Within RPA@r2SCAN, KLiTa2O6 (Fm-3m, no. 225) is found to have a formation energy per atom of -2.80 eV per atom.
Within r2SCAN+rVV10, Ag2CaSnSe4 (I-42m) is found to have a formation energy per atom of -0.71 eV per atom.
Within DFT-PBEsol, RbTlS (P3m1, no. 156) is found to have a formation energy per atom of -0.70 eV per atom.
SnMo2CGe2 (I-4m2, no. 119) was studied in MS-B86bl, where its formation energy per atom equals 0.50 eV per atom.
Sr4B2O6BrCl (P3m1) was studied in DFT-r2SCAN, where its formation energy per atom equals -3.03 eV per atom.
Within AM05, Hf2V2C3 (I4/mmm, no. 139) (remark: doubtful: it includes the strain energy of another functional's geometry) is found to have a formation energy per atom of -0.53 eV per atom.
Within SOGGA, HgP2 (Pna21, no. 33) (remark: doubtful: it includes the strain energy of another functional's geometry) is found to have a formation energy per atom of 0.02 eV per atom.
Within PET-MAD-S 1.6 (machine-learned potential), WTaMo4 (Cmmm, no. 65) is found to have a formation energy per atom of -0.09 eV per atom.